Simulation summary

With MACE-MPA-0 (machine-learned potential), we obtain for WSe3 (tungsten triselenide) (Im-3, cubic) (ε_biax = -3% in the (001) plane, all other strains zero) (remark: without LO-TO splitting) a highest optical phonon frequency at Γ of 253 1/cm. Calculations on As2Se3 (C2/m) with HSE12 yield a calculated lowest direct band-gap energy E_dir of 1.295 eV. In experiments on As2Se3 (phase not stated), the smallest direct gap is 2.0 eV (single crystal, 300 K, optical absorption). Calculations on Ir6Pb5Ge (R32) with SevenNet-0 (machine-learned potential) yield a cell volume per atom of 20.9 Å^3/atom. Calculations on Mg3VSe4 (P-43m, cubic) with r²SCAN (remark: doubtful: the run may have ended in a false, metastable or unconverged electronic or spin state) yield an average DOS within approximately ±0.2 eV of the Fermi level of 0.764 states/eV per atom.